DFT results

orthorhombic BCo2ScSi [#42]
functional: PBEsol
calculated VBM–CBM gap: 0.00 eV

rhombohedral RbSeTl [#160], on the lattice of RbTlS
functional: HSE06
calculated VBM–CBM gap: 1.95 eV